Simulation summary

According to GGA-PBEsol, Na2ZnSnSe4 (sodium zinc tin selenide) (Fmm2, orthorhombic) has an average electron effective mass of 0.24 m_0.
At the GGA-PBEsol level, Pb2Zn2S3Te (Amm2) (on the lattice of Pb2Cd2S3Te) shows an average electron effective mass of 0.61 m_0.
At the GGA-PBEsol level, MgSnS3 (magnesium tin sulfide) (C2/c, monoclinic) shows an average electron effective mass of 0.21 m_0.
According to WC, AgAuSnO2 (silver gold tin oxide) (C2/c, monoclinic) has an average electron effective mass of 0.44 m_0.